Calculations on the gas-phase dissociation iPrOH⁺ → (CH3)2COH⁺ + H (parent molecule: isopropanol) with ωB97M-V//ωB97X-D3(BJ) (remark: not checked against measurements) yield a fragmentation energy at 0 K of 0.15 eV.
Calculations on the reaction benzotriazole → C6H5N3* (with its ring open) on bare W(110) (1.13 nm² cell, gas at 10 Pa) with transition-state theory on rev-vdW-DF2//r²SCAN+rVV10 (remark: this method missed its lab check on sticking probabilities) yield a log10 of the net turnover frequency in s⁻¹ at 150 °C, neglecting competing reactions of 4.4, a log10 of the net turnover frequency in s⁻¹ at 250 °C, neglecting competing reactions of 4.3, a log10 of the net turnover frequency in s⁻¹ at 350 °C, neglecting competing reactions of 4.3 and a log10 of the net turnover frequency in s⁻¹ at 450 °C, neglecting competing reactions of 4.3.
With r²SCAN on PBEsol geometries, we obtain for randomly placed B atoms on Si sites in orthorhombic titanium silicide (TiSi2) in Fddd (6.2 per 100 lattice sites, or 9% of the Si sites) a N(EF) of 0.39 states/(eV atom).
With HSE06 + Boltzmann transport with a constant mean free path, we obtain for L12 NbIr3 (r2SCAN structure) (remark: not checked against measurements) a three-axis-averaged transverse orbital Δρ/ρ(0) at Bℓ = 100 T nm (ℓ the mean free path) of 0.40 %, a three-axis-averaged transverse orbital Δρ/ρ(0) at Bℓ = 1000 T nm (ℓ the mean free path) of 23 %, a longitudinal orbital MR (three-axis average, field × mean free path = 100 T nm) of 0.065 % and a longitudinal orbital MR (three-axis average, field × mean free path = 1000 T nm) of 1.2 %.
With PBEsol + Landauer transport, we obtain for the silicon-containing Σ = 7 (321)[-111] symmetrical tilt boundary in face-centred cubic Rh (substituting for Rh, 3.7 solute atoms per nm²) (remark: the same calculation in r2SCAN missed its lab check on pure metals' clean boundaries; the solute changed the boundary's structure; may not be converged) a RA_doped − RA_clean of -0.047 fΩ m², a specific resistance of 0.459 fΩ m², a R̄ of 51.3 % and a Landauer conductance per unit cross-sectional area of 1.117 ×10¹⁵ S/m².
With r²SCAN+rVV10, we obtain for cluster of 4 Ir atoms on freestanding single-layer MoS2 with one S vacancy per 16 top-layer S sites (unreacted with the surface) (remark: this method missed its lab check) an energy of the heaped or upright form less the flat-lying form of -1.66 eV.
With transition-state theory on r²SCAN-D4//PBE0-D3(BJ), we obtain for the gas-phase reaction P(NEt2)3 + NH3 → P(NH2)(NEt2)2 + HNEt2 (remark: not checked against measurements; the barrier from the reactants' complex may be much higher) a base-10 logarithm of the per-molecule reaction rate in s⁻¹ at 200 °C and p(co-reactant) = 100 Pa of -20.1, a base-10 logarithm of the per-molecule reaction rate in s⁻¹ at 300 °C and p(co-reactant) = 100 Pa of -16.2 and a base-10 logarithm of the per-molecule reaction rate in s⁻¹ at 400 °C and p(co-reactant) = 100 Pa of -13.5.
Calculations on ZrO2 in the tetragonal P42/nmc structure with Fe replacing 18.8% of the cations, charge-balanced by vacancies on 4.69% of the O sites (stress-free, one quasi-random Zr26Fe6O61 cell) with r²SCAN+rVV10 (remark: the tetragonal cell is distorted, and is tetragonal only on average) yield a theoretical density of 5.796 g/cc and an effective polar phonon frequency ω_eff of 246 cm-1.
Calculations on an O atom (bonded to 2 Ga and 1 Zn; 2.60 Å from the defect) at an O vacancy holding one H (charge +1; as H on metal; the missing O was bonded to 2 Ga and 1 Zn; nearest metals Ga at 1.8 Å, Ga at 2.1 Å, Ga at 3.2 Å, Zn at 3.4 Å and Zn at 3.4 Å) in amorphous mixed oxide of indium, gallium and zinc in the atomic proportions 1:1:2 with HSE06 on r²SCAN geometries (remark: such values missed their lab check; a learned potential made the glass; includes a lasting rearrangement of the glass) yield an electric quadrupole coupling constant C_Q of the O-17 nucleus of 5.36 MHz.
Calculations on Zr-Si divacancy in ZrSi2 in Cmcm with r²SCAN (remark: not checked against measurements; a lower path may exist) yield a migration volume along a of 1.0 Å^3, an attempt frequency for hops along the a axis (Vineyard theory) of 57 THz and an absolute value of the saddle-point imaginary phonon frequency for diffusion along a of 3.1 THz.
With r²SCAN+rVV10, we obtain for the reaction B-O + HCl → B-Cl + H-O of one molecule with one B-O bond in BPSG with an atomic ratio B:P:Si = 3:2:14 (modeled as Si28B6P4O75) (at one 1.38 Å bond picked as typical, with the attacked B bonded to 3 O, and the leaving O to 1 B and 1 P at an angle of 142° to the bond, at the transition state) (remark: the glass is a bond-switching model) an imaginary frequency (rest of the glass fixed) of 393 cm-1, a d(B–O) between the attacked and leaving atoms of 1.55 Å, a B···Cl separation of the attacked centre and the guest molecule's Cl of 2.31 Å, a distance d(Cl–H) between the molecule's Cl and the H being transferred of 1.75 Å and a distance between the leaving O and the transferred H of 1.09 Å.
With transition-state theory on ωB97M-V//PBE0-D3(BJ), we obtain for the gas-phase reaction Y(NEt2)3 → YH(NEt2)2 + EtN=CHMe (remark: not checked against measurements; the saddle lies below the separated products) a log10 k∞ (s⁻¹) at 200 °C of 1.0, a log10 k∞ (s⁻¹) at 300 °C of 4.6 and a log10 k∞ (s⁻¹) at 400 °C of 6.5.
Calculations on the band of the C-H stretch of CH3 bonded to three Ru (one mode per cell) at the reacting site before the step Me* + H* → CH4 (earlier: CH4 dissociates at a bond to H) on bare ruthenium (0001) substrate (1.0 nm² cell) with r²SCAN+rVV10 (remark: not checked against measurements) yield an infrared intensity per cell for polarization perpendicular to the surface of 0.1 km/mol.
Calculations on a (210)-oriented surface of molybdenum silicide (MoSi2) (C11b structure, unreconstructed, vicinal to (110)) with LDA on rescaled PBEsol geometries (remark: not checked against measurements) yield a γ_surf of 2.77 J/m2.
Calculations on Ga(NEt2)3 adsorbed on α-cristobalite SiO2(101) with 4.9 single silanols per nm² (coverage 0.61 per nm², reacted: GaC12H31N3 (with H from the surface, on O)) with ωB97M-V//r²SCAN+rVV10 (remark: the same calculation in r2SCAN+rVV10 missed its lab check; counts from the monomer, though the vapour can be largely dimers; other products may be lower) yield a ΔE_ads, reactive, from the gas phase (exothermic < 0) of -2.76 eV.
With transition-state theory on rev-vdW-DF2//r²SCAN+rVV10, we obtain for the reaction Mo(CO)6 → Mo(CO)5* + CO at a full inhibitor layer of 1-octanethiol (bound by OctSH + OH* → C8H17S* + H2O; 4.5 per nm²), less one molecule per cell, on a-Al2O3 slab with 7.2 surface OH per nm² (1.11 nm² cell, gas at 10 Pa) (remark: not checked against measurements; from a constrained structure, not a true saddle; one patch of a glass that a learned potential made; the final products' energy is unknown; the slab has a lower form; with estimated vibrations) a log10 of the net turnover frequency in s⁻¹ at 150 °C, neglecting competing reactions of -48.1, a log10 of the net turnover frequency in s⁻¹ at 250 °C, neglecting competing reactions of -39.0 and a log10 of the net turnover frequency in s⁻¹ at 350 °C, neglecting competing reactions of -32.7.
With GGA-PBEsol, we obtain for Al on Ru's site paired with one Ru vacancy in RuAl in Pm-3m (remark: the same calculation in r2SCAN missed its lab check on diffusion in compounds; uses lower magnetic states in which it wasn't relaxed) an effective defect formation energy in the stoichiometric compound at 300 °C of 2.57 eV.
Calculations on dissociative ionization of gaseous SiHI2 into SiI2 + H⁺ + 2 e⁻ by electron impact with PBE0-D3(BJ)//ωB97X-D3(BJ) (remark: not checked against measurements) yield a thermodynamic threshold (T = 0 K) of 15.79 eV.
With HSE06-D3(BJ)//r²SCAN+rVV10, we obtain for the reaction N-H* + HfCp2Cl2 → N-Hf(C5H5)2Cl* + HCl (HfCp2Cl2 = dichlorobis(cyclopentadienyl)hafnium) on amorphous Si3N4 with surface densities of 4.3 NH2 and 4.3 NH per nm² (1.16 nm² cell) (remark: r2SCAN+rVV10 missed its lab check on barriers; its edge-sharing tetrahedra may be unusually reactive; one patch of a glass that a learned potential made; the slab has a lower form) a transition-state level, with the zero of energy at the separated reactants of -0.20 eV.
With r²SCAN ΔSCF, we obtain for an O atom (neighbours Ga at 1.83 Å (which has 4 O), Zn at 1.93 Å (4 O), Zn at 2.02 Å (4 O), Zn at 2.19 Å (5 O)) in amorphous mixed oxide of indium, gallium and zinc in the atomic proportions 2:3:1 (defect-free, quenched sample 2) (remark: not checked against measurements; a learned potential made the glass) a ΔEB(O 1s) with respect to the pristine-film O average of 0.65 eV.
Calculations on one Ar atom in a-AlN (at one cell's lowest site, centred 2.49 Å from the nearest atom of the undisturbed glass, closest contact Ar to Al 2.58 Å) with r²SCAN+rVV10 (remark: not checked against measurements; a learned potential made the glass) yield a solution energy E_sol (gas-phase reference, negative = bound) of 1.63 eV and a ZPE term in the dissolution energy of 0.04 eV.
Calculations on an In atom (bonded to 5 O; 3.65 Å from the defect) at interstitial H (charge -1; as a hydroxyl; nearest metals In at 2.4 Å, Zn at 2.5 Å, In at 2.5 Å, In at 2.8 Å and In at 2.9 Å) in amorphous mixed oxide of indium, gallium and zinc in the atomic proportions 4:1:1 with r²SCAN (remark: such values missed their lab check, which had only other elements; a learned potential made the glass; metals trap two of the electrons, and in HSE06 such forms are almost never as stable as charge +1; includes a lasting rearrangement of the glass) yield a ¹¹⁵In C_Q of 250 MHz and a ηQ of 0.55.
Calculations on a 5-atom Cu cluster on bare ZrN(100) (lowest form found, unreacted with the surface) with RPBE (remark: the same calculation in r2SCAN+rVV10 missed its lab check; the program warned about an electronic state; the flat form isn't level) yield an energy cost of splitting off one atom as an isolated adatom of 0.69 eV.
With r²SCAN+rVV10, we obtain for a bilayer of MoSSe (S-Mo-Se from the bottom) on MoSe2 with its upper layer shifted 1/6 of the cell's long diagonal from AbA AbA stacking (sites lettered from the bottom, anions in capitals, strained to a common lattice, AbA BcB is at 1/3) (remark: not checked against measurements) an energy difference ΔE with respect to the AbA BcB stacking order of 48.89 meV per unit cell, an interlayer spacing d (between the facing atomic planes) of 3.518 Å and a potential step (top vacuum minus bottom vacuum) of 652.0 mV.